First-principles data

Formula	Symmetry	Case	Functional	Remark	Result	experimental value
NiNb4	C2/m	on the lattice of WNb4	PBEsol	-	density of states within about 0.2 eV of the Fermi level 1.150 states/eV per atom	-
KScIn₂Br₆	R3, #146	at 3 GPa	PBEsol	-	calculated smallest direct gap 2.497 eV	-
RbLiCuAs	P2₁/m, #11	-	SevenNet-l3i5 (machine-learned potential)	-	volume 26.2 Å³/atom	-
C₁₆H₂₄I₄CuN₂	C2, #5	-	N12	doubtful: the gap is so narrow that the bands may be inverted	hole mass (harmonic mean over directions) 4.713 m_e	-
LuZnSn₂	P4/nmm, #129	-	PBEsol	-	density of states within about 0.2 eV of the Fermi level 0.411 states/eV per atom; shear modulus (Hill average) 34.40 GPa; Young's modulus (Hill average) 89.02 GPa; elastic constant C11 114.0 GPa; elastic constant C12 61.21 GPa; elastic constant C13 48.62 GPa	-
Hg2Zn5S5Se2	R3m	+1.6% biaxial strain in the (0001) plane	PBEsol	-	volume 22.3 Å³/atom	-
LaHfSbO₆	P312, #149	-1% (11-20) biaxial strain	PBEsol0	-	calculated smallest direct gap 5.871 eV; median energy of the optical transitions 11.52 eV	-
Sc₈AsPBi₆	Immm, #71	-	BEEF-vdW	-	density of states within about 0.4 eV of the Fermi level 0.305 states/eV per atom	-
VRuCoGa	F-43m, #216	-	SevenNet-l3i5 (machine-learned potential)	-	volume 12.9 Å³/atom	-
Pb₆IrO	P-31m, #162	-	HSE06	-	lowest optical phonon at the zone centre (negative if imaginary) -139.4 cm⁻¹	-
In₄Pd₆SnPb	C2/m, #12	-	r2SCAN	-	mean distance from the In site to its 14 nearest neighbours 3.055 Å	-
ErPtSb	P4₂/mmc, #131	-	PBEsol	-	volume 23.9 Å³/atom	-
Cu2GeS3	Cm	Imm2 order	r2SCAN	-	reflectance at 589 nm 27.93 %; refractive index at 589 nm 2.948; extinction coefficient at 589 nm 0.880; refractive index at 193 nm 2.092; extinction coefficient at 193 nm 1.395	-
TiTa₂CrN₄	R3m, #160	-	LDA	doubtful: it includes the strain energy of another functional's geometry	formation energy -1.64 eV/atom	-
CsAlAsH	P3m1	+2.4% biaxial strain in the (0001) plane	DD-r2SCANH	-	calculated band gap 2.85 eV	-
rhombohedral elemental antimony	-	+4.5% shear, axes [11-20] and [0001]	LAK	-	calculated band gap 0.00 eV	unstrained Sb (amorphous): band gap 0.1 eV